{"formula": "LuAl₂N₃", "sg": "Imm2", "xc": "HSE06 hybrid DFT", "E_form [eV/atom]": -1.41}
{"formula": "TaRh₂Cu", "sg": "P4/mmm", "xc": "r2SCAN meta-GGA", "atomic volume [Å³ per atom]": 14.0}
{"formula": "ScAgSn", "sg": "Amm2", "xc": "r2SCAN meta-GGA", "density of states N(E) averaged over approximately E_F ± 0.4 eV [states/eV per atom]": 0.545, "maximum zone-centre phonon frequency ω_max of the modelled cell [1/cm]": 221.3}
{"formula": "SrGe₂Br₆", "sg": "C2/m", "xc": "EV93", "m_h* (harmonic average over directions) [m_0]": 1.318}
{"formula": "CuGaSn2O6", "sg": "R3", "xc": "r2SCAN+rVV10", "atomic volume [Å³ per atom]": 11.2}
{"formula": "ZrNbSi", "sg": "Ima2", "xc": "GAM", "density of states N(E) averaged over approximately E_F ± 0.2 eV [states/eV per atom]": 0.582, "ħω_p (directional average) [eV]": 3.763, "direction-averaged ρλ [10⁻¹⁶ Ω m²]": 14.71}
{"formula": "Cs₂AlH₅", "sg": "P4/mmm", "xc": "evGW0@PBEsol", "computed E_g^dir [eV]": 4.939}
{"formula": "SnBi₃", "sg": "Pmm2", "xc": "DFT-LDA", "remark": "without LO-TO splitting", "ω_max(Γ) [1/cm]": 92}
{"formula": "ZrSn2GeO8", "sg": "I-4", "xc": "PBEsol0", "atomic volume [Å³ per atom]": 10.6}
{"formula": "ordered TiTa₀.₅Nb₀.₅Cu₄", "sg": "C2/m", "case": "-1% biaxial strain in the (010) plane", "xc": "DFT (PBEsol)", "atomic volume [Å³ per atom]": 12.8}
{"formula": "ordered Mg₀.₂Cd₀.₄Zn₀.₄S", "sg": "Imm2", "case": "+1% biaxial strain in the (001) plane, other dimensions held", "xc": "DFT (PBEsol)", "lowest optical phonon frequency at Γ (imaginary shown as negative) [1/cm]": 45.16}
{"formula": "CsH2SI", "sg": "Pmma", "case": "on the lattice of RbH2SI", "xc": "DFT (PBEsol)", "remark": "without LO-TO splitting", "ω_max(Γ) [1/cm]": 2340}